DFT results

1. baddeleyite (zirconium dioxide), defect pair of a chlorine substitutional on oxygen and a niobium substitutional on zirconium, -2 charge state, on the oxygen site with 3 zirconium neighbors between 2.05 and 2.16 Å: r2SCAN Bader effective charge of an individual Zr atom at a distance of 4.0 Å from the defect center 2.54 e, Bader effective charge of an individual Zr atom at a distance of 4.1 Å from the defect center 2.50 e, Bader effective charge of an individual O atom at a distance of 4.5 Å from the defect center -1.36 e, Bader effective charge of an individual O atom at a distance of 4.7 Å from the defect center -1.36 e
2. ZrSiO4 (I41/amd), N on O's site next to a vacancy of O, charge -1, atom: Zr with 1 N at 2.12 Å and 6 O at 2.16 to 2.31 Å, 2.1 Å from the defect: r2SCAN ground-state partial charge on zirconium from Bader analysis 2.58 e, Zr Bader charge variation ΔQ with respect to the perfect lattice -0.17 e